First-principles data

Calculations on Fm3̄m ScS(100) on a Fm3̄m SrO(100) substrate, coincidence cell 2 with r2SCAN+rVV10 with HSE06 band edges (remark: this method failed a lab check: a barrier's change between two metals on one substrate) yield an n-type Schottky barrier of 1.06 eV and a p-type Schottky barrier of 3.71 eV.

With r2SCAN+rVV10 with HSE06 band edges, we obtain for monolayer WSi₂N₄/Mo(111) (remark: this method failed a lab check: a barrier's change between two contacts, against spectra) an n-type Schottky barrier of 0.240 eV and a p-type Schottky barrier of 2.45 eV.

Calculations on P6₃/mmc Co(0001) on P6₃mc GaN(0001)B, coincidence cell 2 with r2SCAN+rVV10 yield a shortest nearest-neighbour distance across the interface of 1.97 Å and an interfacial dipole shift of -0.189 eV.

Calculations on Pmmn Ag3Sn(100) on P63mc AlN(0001)A, fit 2 with r2SCAN+rVV10 yield a shortest nearest-neighbour distance across the interface of 2.11 Å.